First-principles data

When an As$_{Si}$-B$_{Si}$ pair in alpha-quartz SiO$_2$ (P3$_2$21) (charge -1, spin 1/2, about C1 symmetry, nucleus: O with 1 Si at 1.60 Å and 1 As at 1.89 Å, 1.89 Å from the atom with the most spin) is calculated with r2SCAN on HSE06 geometries (remark: this charge is never the stable one), the eQV_zz/h at the ¹⁷O nucleus is -5.60 MHz and the Voronoi spin population of the atom is 0.220 electrons.

We ran r2SCAN+rVV10 on the reaction B-C + NH3 → B-NH2 + H-C of one molecule with one B-C bond in amorphous SiBCN with 8% H (modelled as Si28B24N54C8H10) (at one 1.62 Å bond picked as typical, with the attacked B bonded to 2 N and 1 C, and the leaving C to 3 B and 1 Si at angles of 104°, 113° and 133° to the bond, at the transition state) (remark: the glass is a bond-switching model) and found that its Bader charge on the attacked B atom is 2.28 e, its AIM charge on the departing carbon atom is -2.52 e, its Bader charge on the N atom of the molecule is -1.51 e and its Bader charge of the transferred hydrogen is 0.41 e.

When diffusion of the Co$_{Au}$-V$_{Au}$ complex in Au (path: the lowest for long-range travel) is calculated with GGA-PBEsol (remark: a rival form or path lies close; this method missed its lab check), the E$_m$(ΔV/V$_0$ = -1.5%, hydrostatic strain) is 0.954 eV, the E$_m$(ΔV/V$_0$ = +1.5%, hydrostatic strain) is 0.829 eV, the lowest migration barrier over all orientations under -2% biaxial strain in the (111) plane is 0.967 eV, the lowest migration barrier over all orientations under +2% biaxial strain in the (111) plane is 0.872 eV, the diffusion barrier for the most favourable orientation under uniaxial [100] loading, strain -1% is 0.875 eV and the diffusion barrier for the most favourable orientation under uniaxial [100] loading, strain +1% is 0.845 eV.

When an O$_{i}$-O$_{i}$ pair in 4H-SiC (P6$_3$mc) (4H polytype, charge +1, spin 1/2, about Cs symmetry, nucleus: O with 1 C at 1.42 Å and 1 Si at 1.58 Å, part of the defect, 2.27 Å from the atom with the most spin) is calculated with HSE (remark: this charge is never the stable one), the isotropic part of the ¹⁷O hyperfine tensor is -55.5 MHz, the ¹⁷O axial hyperfine parameter b with A∥ = a + 2b is -5.03 MHz, the eQV_zz/h at the ¹⁷O nucleus is -8.49 MHz, the electric field gradient asymmetry parameter is 0.51, the Voronoi spin population of the atom is 0.037 electrons and the integrated s spin density inside the atomic PAW sphere is 0.006 electrons.

When dissociation of adsorbed CH$_3$CH(C)CH$_3$ into adsorbed CH$_3$C(C)CH$_3$ and an adsorbed H atom on Al-terminated γ-TiAl(110) is calculated with RPBE//rev-vdW-DF2, the E$_{TS}$ − E$_{IS}$, with the adsorbed reactant as initial state is 0.92 eV.

We ran r2SCAN with HSE06 band edges on interstitial H in cubic Y2O3 (Ia-3) (with the pure elements as reservoirs) (remark: a lower state may be missing; not checked against measurements) and found that its ΔH$_f$ (E$_F$ = E$_{VBM}$ + E$_g$/2) is 0.12 eV and its favored charge state for the Fermi level at the gap center is 1 e.

When the reaction imidazole → N2C3H3* + H* (by N-H scission, with the H going to the surface's N) on bare TiN(100) slab (lateral cell area 1.16 nm², under 10 Pa of gas) is calculated with transition-state theory on r2SCAN+rVV10 (remark: this method missed its lab check on sticking probabilities; its electronic state is in doubt; the product can fall back, so it assumes a further step that takes 1 s; with estimated vibrations), the log₁₀ of the net reaction rate per surface site (s⁻¹) at 150 °C, side reactions ignored is -3.9, the log₁₀ of the net reaction rate per surface site (s⁻¹) at 250 °C, side reactions ignored is -5.4, the log₁₀ of the net reaction rate per surface site (s⁻¹) at 350 °C, side reactions ignored is -6.6 and the log₁₀ of the net reaction rate per surface site (s⁻¹) at 450 °C, side reactions ignored is -7.5.

In experiments on undoped PtSi (B31, Pnma), the band gap is 0 eV (a metal, no gap). We ran PBEsol + non-self-consistent spin-orbit coupling on rescaled r2SCAN geometries on a free-standing wire, 0.44 nm across and running along [001], of PtSi (Pnma) (6-atom Pt$_3$Si$_3$ repeat unit) (remark: partly reconstructed from the ideal cut) and found that its computed E$_g$ is 0.26 eV.

When the reaction Ru(CH2CHCH2)2(cod)* + O* → Ru(cyclo[CCH2CH2CHCHCH2CH2CH])(CH2CHCH2)2* + OH* on Ru(0001) (cod: 1,5-cyclooctadiene) is calculated with RPBE//rev-vdW-DF2, the reaction barrier referenced to the separately adsorbed reactants is 1.86 eV.

When gaseous TiF is calculated with PBE0-D3(BJ), the molecular dipole is 2.92 D, the highest occupied molecular orbital (HOMO) energy is -5.05 eV, the computed ε$_{LUMO}$ − ε$_{HOMO}$ is 3.36 eV, the zero-point vibrational correction is 4.0 kJ mol⁻¹, the S° at T = 298 K is 239 J/(mol K) and the ω of the strongest IR band (harmonic) is 667 1/cm.

When ligand substitution in water (C$_3$H$_2$O$_4$²⁻ + [Fe(H$_2$O)$_6$]³⁺ ⇌ [Fe(C$_3$H$_2$O$_4$)(H$_2$O)$_4$]⁺ + 2 H$_2$O) (ligand, in any protonation state: malonate) is calculated with r2SCAN-D4/SMD//B3LYP-D4 with 12 explicit outer waters (remark: the same calculation in ωB97M-V/SMD missed its lab check; the method's mean absolute error on like measurements is 1.9 log units), the decadic logarithm of the complexation constant at 25 °C is 13.7.

When a Si dangling bond (backed by three Si, a centre of the Pb family) near the interface of Si2N2O on Si(001) (0.8 Å into the Si from interface 1, total charge 0, reaction: Si-H + HF → Si-F + H2) is calculated with HSE (remark: one path at one site in one model; an end point may not be fully relaxed; more than one step, with one saddle converged; not checked against measurements), the barrier height for the reverse reaction is 1.26 eV.

When interstitial Ru in amorphous Ta$_{50}$C$_{25}$N$_{25}$ (initially placed in the largest voids and relaxed, averaged over sites) is calculated with PBEsol on r2SCAN geometries (remark: not checked against measurements; a learned potential made the glass; the glass settled further at some sites), the incorporation energy with respect to bulk Ru is 0.12 eV.

When a pair of H atoms occupying interstitial sites in Al (Fm$\bar{3}$m) (108-site supercell, H–H distance 1.99 Å, 2 shared host neighbors, each H coordinated by 4 Al) is calculated with r²SCAN, the relaxation volume change ΔV$_{rel}$ on pairing is -0.2 Å3, the largest displacement among the host lattice atoms is 0.19 Å, the QTAIM atomic charge q(H) is -1.12 e and the minimum H-Al distance is 1.84 Å.

When a V$_{B}$-H$_{i}$ pair in cubic BN (in the q = -2 charge state) is calculated with r²SCAN (remark: such values missed their lab check, which had only other elements), the initial-state B 1s BE shift vs. the perfect crystal (avg. of 3 atoms, 2.3 Å from defect center) is -1.17 eV, the initial-state B 1s BE shift vs. the perfect crystal (avg. of 5 atoms, 2.5 Å from defect center) is -1.69 eV and the initial-state B 1s BE shift vs. the perfect crystal (avg. of 3 atoms, 2.7 Å from defect center) is -1.73 eV.

When a Cl atom (in AlCl2; bonded to Al; accepting an H bond from O; one of 2 alike) of the adsorbed product of the step O-H* + AlCl3 → O-AlCl2* + HCl on hydroxyl-covered (0001) face of alpha-Al$_2$O$_3$ bearing 15.3 bridged OH groups per square nanometre (at a coverage of 0.73/nm²) is calculated with PBEsol ΔSCF on r2SCAN+rVV10 geometries (remark: not checked against measurements; the product may have lower forms), the Cl 2p3/2 core-electron binding energy shift (ΔCEBE) relative to Cl bound to Al in an isolated AlCl$_3$ molecule is -3.98 eV.